Calculations on electrons as charge carriers in tetragonal ordered Sn0.8Ge0.2Te in I4, No. 79 with HSE06 + spin-orbit coupling yield a peak thermoelectric power factor per relaxation time at 300 K of 22 ×10¹⁰ W/(m K² s), a peak thermoelectric power factor per relaxation time at 600 K of 81 ×10¹⁰ W/(m K² s) and a peak thermoelectric power factor per relaxation time at 900 K of 160 ×10¹⁰ W/(m K² s).
Calculations on holes in Cd2Sn2AsP3 in C2 with HSE06 + spin-orbit coupling yield a peak relaxation-time-normalized power factor at 300 K with S at least 100 μV K⁻¹ in absolute value of 8.6 ×10¹⁰ W/(m K² s) and a peak relaxation-time-normalized power factor at 600 K with S at least 100 μV K⁻¹ in absolute value of 35 ×10¹⁰ W/(m K² s).